First-principles data

Formula  Symmetry  System  Theory  Computed smallest direct gap [eV]
SnPbGeSi₃N₈  Pm  +1% equibiaxial strain in (001)  optB88-vdW  1.260